Calculated properties

Formula & Symmetry & System & Functional & Remark & Vacuum work function [eV] \\
\hline
ZrMnPt$_2$ & - & film, in (100) orientation,, thickness: approx. 8 Å & hybrid DFT (HSE06) & - & 4.22 \\
CrIr$_3$(001) surface & Pmmn, no. 59 & 9.3 Å thin film & vdW-DF-C09 & - & 5.19 \\
PtPd$_6$Au$_2$(100) surface & C2/m, no. 12 & 16.7 Å thin film & hybrid DFT (HSE06) & - & 5.15 \\
HfNbCSn(11$\bar{2}$0) surface & P$\bar{3}$m1, no. 164 & 4.9 Å thin film & r2SCAN+SOC & - & 3.56 \\
L12 ZrPt$_3$(111) surface & - & 4.6 Å thin film & hybrid DFT (HSE06) & - & 5.10 \\
Pt$_2$GeSi$_2$(010) surface & P2$_1$/m, no. 11 & 7.2 Å thin film & DFT-PBEsol & - & 4.73 \\
PdCuIn$_4$(100) surface & I422, no. 97 & 9.9 Å thin film & EV93 & - & 3.28 \\
SrCaRhGa & - & (11-20) film, about 11 Å thick (on the ordered crystal's own axes) & hybrid DFT (HSE06) & doubtful: this k-mesh is coarse for a metal & 3.01 \\
PtPd$_2$Ge$_4$(11$\bar{2}$0) surface & R$\bar{3}$m, no. 166 & 9.8 Å thin film & DFT (r2SCAN) & - & 4.74 \\
VRuCoGa & F-43m & (110) surface, 8.2 Å film & WC & - & 4.56 \\
Au$_4$Ag$_3$Sn$_2$(100) surface & C2/m, no. 12 & 8.7 Å thin film & DFT-PBEsol & doubtful: the cells may differ in a second way, such as a distortion that only some of them made, so their differences needn't come from the stated change & 4.30 \\
Ti$_2$CSb(10$\bar{1}$0) surface & P6$_3$/mmc, no. 194 & 8.3 Å thin film & DFT (r2SCAN) & - & 3.44 \\
D1a MoNi$_4$(100) surface & - & 5.7 Å thin film & DFT (r2SCAN) & - & 4.86 \\
MgGa(11$\bar{2}$0) surface & P$\bar{6}$m2, no. 187 & 4.7 Å thin film & vdW-DF2 & doubtful & 4.08 \\
Mg3Ir2RhIn3 & P-62m & (10-10) surface, 19.9 Å film & hybrid DFT (HSE06) & - & 4.09 \\
BaPdZn$_2$(11$\bar{2}$0) surface & R3m, no. 160 & 8.8 Å thin film & r2SCAN+SOC & - & 2.91 \\